[HSE06-D3(BJ)//r2SCAN+rVV10] Si(111) with one H on each top Si atom, etch step (*Si)GeHCl2 → *SiCl + GeHCl(g) (GeHCl leaving), 1.15 nm² cell (remark: r2SCAN+rVV10 missed its lab check on barriers): activation energy Ea = 1.40 eV, energy barrier of the back reaction from an intermediate = 0.59 eV, overall barrier including desorption (largest rise from any state to a later one) = 1.58 eV
[r2SCAN+rVV10] clean anatase TiO2(101), etch step CCl4(g) → CCl3 (near the surface, with no covalent bond to it) + Cl (on 1 Ti), where the CCl3 is held as a cation (CCl4 breaking its C-Cl bond), 1.16 nm² cell (remark: not checked against measurements; the saddle may be that of another motion): forward activation barrier starting from the adsorbed reactant = 1.23 eV, ETS relative to the separated reactants = 0.63 eV, backward reaction barrier = 0.16 eV, effective barrier, defined as the largest rise from any state to a later state = 1.23 eV
[HSE06-D3(BJ)//r2SCAN+rVV10] bare AlN(11-20) surface, reaction Si (adatom) + Al (top layer) → Si (top layer) + Al (adatom) (an adatom's exchange into the top layer), 1.07 nm² cell (remark: not checked against measurements; its electronic state is in doubt): reaction barrier = 1.70 eV, backward reaction barrier = 2.16 eV
[r2SCAN+rVV10] Ti(0001) with 0.8 Cl per nm² on its terrace, etch step *TiCl2 + *Cl → TiCl3(g) (the Ti is an adatom, and takes Cl from the terrace), 1.19 nm² cell (remark: not checked against measurements; other bonds change too; r2SCAN+rVV10's magnetism here may be an artefact): activation energy Ea = 0.28 eV, reverse barrier from the adsorbed products = 0.17 eV
[rev-vdW-DF2//r2SCAN+rVV10] amorphous HfO2 with 6.7×10¹⁴ OH/cm², reaction O-H* + SiH3Me → O-SiH2Me* + H2 (SiH3Me = methylsilane), 1.19 nm² cell (remark: r2SCAN+rVV10 missed its lab check on barriers; one patch of a glass that a learned potential made; other bonds change too): ETS − EIS, with the adsorbed state as initial state (IS) = 0.72 eV, apparent activation energy relative to the separated reactants = 0.23 eV
[r2SCAN+rVV10] hydroxylated α-Al2O3(0001), with 15.3 bridging OH per nm², reaction O-H* + O-WCl4* → (O)2WCl3* + HCl (later ligand exchange; following O-H* + WCl5 → O-WCl4* + HCl; the grafted W is bonded to one O of the surface), 1.37 nm² cell (remark: this method missed its lab check on barriers): reaction barrier = 0.59 eV, reverse barrier from the adsorbed products = 0.51 eV
[HSE06-D3(BJ)//r2SCAN+rVV10] amorphous MoO3 slab with a surface OH density of 4.1 per nm², modeling the native oxide on molybdenum, reaction Ru(chd)(CO)3 → Ru(chd)(CO)2* + CO (Ru(chd)(CO)3 = tricarbonyl(1,3-cyclohexadiene)ruthenium), 1.46 nm² cell (remark: r2SCAN+rVV10 missed its lab check on barriers; an electron probably moves on adsorption; from a constrained structure, not a true saddle; one patch of a glass that a learned potential made): ETS − EIS, with the adsorbed state as initial state (IS) = 1.09 eV
[r2SCAN+rVV10] OH-covered wurtzite CoO(0001) (5.7 bridging OH/nm²) as a model for the native oxide on Co, reaction [C2H3O2]* + MoCl5 → Cl* + [C2H3O2]MoCl4* at a full inhibitor layer of acetic acid (bound by AcOH + OH* → C2H3O2* + H2O; 5.7 per nm²), 1.40 nm² cell (remark: not checked against measurements; from a constrained structure, not a true saddle; its electronic state is in doubt; the adsorbed precursor is ionized, so this holds only at about one per cell): ETS − EIS, with the adsorbed state as initial state (IS) = 0.31 eV
[optB88-vdW//r2SCAN+rVV10] bare Mo(110), reaction Mo(CO)6 → Mo(CO)5* + CO* at a full inhibitor layer of butylphosphonic acid (bound by BuPO3H2 → PC4H10O3* + ½ H2; 5.9 per nm²), 1.54 nm² cell (remark: not checked against measurements; a surface atom is drawn up, over an unknown barrier; from a constrained structure, not a true saddle; its electronic state is in doubt; the inhibitors move aside, over an unknown barrier): ETS − EIS, with the adsorbed state as initial state (IS) = 7.50 eV
[HSE06-D3(BJ)//r2SCAN+rVV10] β-phase Si3N4(0001) with mixed surface termination, 6.0 NH2 plus 6.0 NH per nm², etch step (*N)2(*NH)SiF + HF(g) → (*N)(*NH)SiF2 + *NH (HF breaking the Si-N back bond (to *N), with a neighbouring group of the surface as the proton's relay), 1.50 nm² cell (remark: r2SCAN+rVV10 missed its lab check on barriers): forward activation barrier starting from the adsorbed reactant = 2.31 eV, ETS relative to the separated reactants = 1.59 eV, backward reaction barrier = 1.40 eV
[optB88-vdW//r2SCAN+rVV10] hydroxylated monoclinic ZrO2(-111), with 4.5 bridging OH per nm², carrying the product of Mo(CO)6 → Mo(CO)5* + CO, reaction Mo(CO)5* + H2 → Mo(CO)5(H2) (which leaves the surface), 1.33 nm² cell (remark: not checked against measurements): ETS − EIS, with the adsorbed state as initial state (IS) = 0.99 eV, apparent activation energy relative to the separated reactants = 0.79 eV, reaction energy with the products still adsorbed, referenced to the separated reactants = 0.49 eV, overall energy change of reaction from isolated reactants to isolated products = 1.20 eV, product desorption energy = 0.72 eV
[ωB97M-V//r2SCAN+rVV10] H/Si(001)-(2×1), H-covered everywhere but the reaction site, reaction Ge2H6(g) → GeH3* + GeH3* (dissociative adsorption; GeH3 goes to the Si atom and GeH3 to the C atom) at the two atoms of one dimer (bare Si and bare C), 2.36 nm² cell (remark: r2SCAN+rVV10 missed its lab check on barriers): surface reaction barrier from the adsorbed reactant, E_act = 0.61 eV, TS energy vs. separated reactants = 0.18 eV, energetic span of the reaction path (largest rise from any state to a later one) = 0.61 eV